Simulation summary

- zinc-blende SiC, platinum on the carbon site, q = +1, 1 unpaired spin, without phonon-carrier scattering: HSE06 (partly with r²SCAN force constants) + T-matrix and Boltzmann transport (remark: the same calculation in r2SCAN missed its lab check on dopants that give free carriers; the defect's scattering is probably a little low; leaves out scattering by the defect's spin or reorientation; rough, as it's largely extrapolated to long waves; from a small supercell, whose images affect the defect strongly) κL at 300 K with 1 × 10²¹ defects/cm³ 38.4 W/m-K